First-principles data

La$_{2}$Cr$_{2}$C$_{3}$ (#12) by OFR2 → density of states N(E) averaged over approximately E$_{F}$ ± 0.4 eV 0.692 states/eV per atom
BaLa$_{5}$Sb$_{6}$ (#12), (010)-oriented surface, 13.9 Å film by r2SCAN → surface energy per unit area 0.9 J/m2
Cd2HgTe3 (Imm2), (100) surface, 9.2 Å film by r2SCAN → computed bandgap 1.5 eV
AgPb2ClBr4 (C2/m), (100) surface, 11.9 Å film by PBEsol → E$_{vac}$ − E$_{CBM}$ 4.4 eV
V$_{5}$W$_{11}$ (#123), neutral antisite tungsten on the vanadium sublattice (W$_{\mathrm{V}}$) (site 2 of 3), 32-atom cell, W-rich by r2SCAN+rVV10 → formation enthalpy -0.2 eV
Ta$_{2}$Nb$_{4}$Si$_{5}$ (#15) by SOGGA → density of states N(E) averaged over approximately E$_{F}$ ± 0.4 eV 0.509 states/eV per atom
Ba$_{2}$AgZn$_{3}$In$_{4}$ (#115), neutral antisite barium on the indium sublattice (BaIn) (site 2 of 3), 30-atom cell, from the pure elements by PBEsol (remark: doubtful) → formation enthalpy 0.9 eV
AuHf (#129) by PBEsol → density of states N(E) averaged over approximately E$_{F}$ ± 0.4 eV 0.498 states/eV per atom
BaYB$_{12}$ (#123), neutral vacancy on the boron sublattice (VB) (site 1 of 3), 28-atom cell, from the pure elements by HSE06 (remark: doubtful: it includes the strain energy of another functional's geometry) → formation enthalpy 4.7 eV
Mg6ZrSc7 (Amm2) by PET-MAD-S 1.6 (machine-learned potential) → K$_{0}$ 47 GPa
SnV$_{2}$S$_{6}$ (#12) by PBEsol+DMFT → largest persistent d-electron local moment in the paramagnet 0.595 μB, max. d-shell μ$_{inst}$ 1.845 μB, quasi-particle mass in units of the bare band mass 1.512
RuRh$_{2}$Pd (#166), (11$\bar{2}$0)-oriented surface, 5.4 Å film by r2SCAN+SOC → work function Φ 4.7 eV
IrBiP (#14) by PET-MAD-S 1.6 (machine-learned potential) → volume 20 Å^3/atom
Zn2GaPN4 (Pmn21) by PBEsol → average electron effective mass 0.29 m0
Ru$_{3}$CoRh$_{2}$Al$_{6}$ (#65), neutral vacancy on the ruthenium sublattice (VRu) (site 2 of 2), 36-atom cell, from the pure elements by MACE-MPA-0 (machine-learned potential) → formation enthalpy 1.7 eV
HgGa2Se2 (C2/m) by PBEsol → a-axis lattice constant 6.467 Å, b-axis lattice constant 3.735 Å, unit-cell parameter c 11.11 Å, density ρ 6.284 g/cm³, average nearest-neighbor distance 2.700 Å, β angle of the conventional unit cell 101.3 degrees
YAlGeO$_{5}$ (#55), zinc incorporated on the aluminum sublattice (ZnAl), 1 in 4 by MACE-MPA-0 (machine-learned potential) → energy of substitution 5.4 eV
SrIrZn$_{2}$ (#160), barium incorporated on the strontium sublattice (BaSr), 1 in 8 by vdW-DF-C09 (remark: doubtful) → density of states N(E) averaged over approximately E$_{F}$ ± 0.4 eV 0.446 states/eV per atom
Cd$_{3}$ZnSTe$_{3}$ (#160), (11$\bar{2}$0)-oriented surface, 4.4 Å film by HSE12 → ionisation energy 6.2 eV
Sn2GeS2Se4, sheet by HSE06 → ionisation energy 6.5 eV
BaSbAsP (#5) by r2SCAN → density of states N(E) averaged over approximately E$_{F}$ ± 0.4 eV 0.076 states/eV per atom, enthalpy of mixing ΔH$_{mix}$ from the C2/m end members BaSbAs$_{2}$ and BaSbP$_{2}$ 9.775 meV/atom
FeCo$_{4}$Pt$_{5}$ (#47) by HSE06 → density of states N(E) averaged over approximately E$_{F}$ ± 0.2 eV 0.377 states/eV per atom, DOS spin polarization near E$_{F}$ -37.64 %, maximum site-projected spin moment 3.603 μB
Rh$_{2}$Co$_{3}$ (#139) by PBEsol → volume 12 Å^3/atom
Zr$_{8}$C$_{4}$N (#166) by PET-MAD-S 1.6 (machine-learned potential) → volume 16 Å^3/atom
TiGeTe6 (C2/m), sheet, 1 layer by r2SCAN+D3(BJ) → ionisation energy 4.9 eV
Fe$_{2}$PtPdNi$_{2}$ (#123), (110)-oriented surface, 11.1 Å film by HSE06 → density of states N(E) averaged over approximately E$_{F}$ ± 0.2 eV 0.266 states/eV per atom
ordered Si$_{0.5}$Ge$_{0.5}$S$_{2}$ (#4) by HSE06+D3(BJ) (remark: doubtful: it includes the strain energy of another functional's geometry) → enthalpy of mixing ΔH$_{mix}$ from the P21/c end members SiS$_{2}$ and GeS$_{2}$ 0.442 meV/atom
Ga$_{2}$NP (#26), (110)-oriented surface, 12.1 Å film by r2SCAN+D3(BJ)-ATM → E$_{vac}$ − E$_{CBM}$ 4.0 eV
CoPtAl2 (P21) by LDA (VWN) (remark: doubtful: it includes the strain energy of another functional's geometry) → enthalpy of mixing ΔH$_{mix}$ from the P213 end members PtAl and CoAl 38.46 meV/atom
ordered W$_{0.25}$Mo$_{0.75}$C (#31) by PBEsol → K$_{0}$ 382 GPa
cubic CaF$_{2}$ by rSCAN → directionally averaged hole effective mass (harmonic mean) 2.034 m0
YCuSi (P-6m2) by TM → density of states N(E) averaged over approximately E$_{F}$ ± 0.2 eV 0.567 states/eV per atom, Fermi velocity averaged over the Fermi surface 4.521 10⁵ m/s